DFT results

* Co₂Nb₄O₁₃ [P1̄, No. 2]: r²SCAN+U average volume per atom 13.1 A^3/atom
* Na₅Fe₃O₈ [P4₃2₁2, No. 96]: r²SCAN+U average volume per atom 10.8 A^3/atom